## Hf3S3Se2Te (P3m1), neutral S-on-Te antisite, 36-atom cell
HSE06+D3(BJ) results
N(E) within ~0.4 eV of EF: 0.059 states/eV per atom

## WPt14Pd (P4/mmm), neutral Pt vacancy (site 5 of 5), 32-atom cell
HSE06 results
N(E) within ~0.4 eV of EF: 0.831 states/eV per atom

## TiWCu(100) surface (P4/nmm), d_slab = 7.8 Å
LDA results
remark: doubtful: it includes the strain energy of another functional's geometry
surface energy γ: 3.07 J/m²

## Fe₁₃Ge₃ (Pm3̄m), tungsten on the iron site (W_Fe) (site 2 of 4), substituted fraction x = 1/26
PBEsol results
substitution energy: -0.26 eV

## Bi2Sb2STe5 (Cm), sheet, 1 layer
SCAN results
directional harmonic mean hole mass ⟨1/mh*⟩⁻¹: 0.413 m_0

## GaAlO3 (Cm), Pb substituting for Ga (site 2 of 3), 1 in 9
PBEsol results
net spin magnetisation per cell: 0.926 Bohr magnetons
largest local magnetic moment (spin contribution): 0.185 Bohr magnetons

## Ta₄CoP (P4/mcc)
r2SCAN results
calculated band gap Eg: 0.00 eV

## PbCd₃Se₂Te₂ (Pmm2)
HSE06 results
calculated band gap Eg: 1.50 eV

## Sc₃ZnAl₃Si₂ (P6̄2m), gold on the zinc site (Au_Zn), doped with 16.7% gold
r2SCAN+SOC results
N(E) within ~0.4 eV of EF: 0.454 states/eV per atom

## Ti3RhCo2Ir6 (P2/m)
LDA results
remark: doubtful: it includes the strain energy of another functional's geometry
formation energy referenced to the P2/m phases of Ti₃RhCo₈ and Ti₃RhIr₈: -17.71 meV per atom

## rocksalt InSe(001) surface (Fm3̄m), d_slab = 14.5 Å
r2SCAN results
surface energy γ: 0.25 J/m²

## TbB₁₂(001) surface (Fm3̄m), d_slab = 7.4 Å
PBEsol+SOC results
net magnetic moment μ: 0.43 μ_B/atom

## RbAlSbH(112̄0) surface (R3m), d_slab = 17.5 Å
TASK results
E_vac − E_CBM: 1.58 eV

## scheelite-type ScVO4 (I41/a), (001) surface, 7.9 Å film
LDA results
E_vac − E_CBM: 5.67 eV

## WRuCu2Al6 (Amm2)
PBEsol results
lowest Γ-point phonon frequency excluding acoustic modes (imaginary reported as negative): 80.27 cm^-1

## RbLiSnCl₆(112̄0) surface (P312), d_slab = 9.7 Å
r2SCAN results
surface energy γ: 0.26 J/m²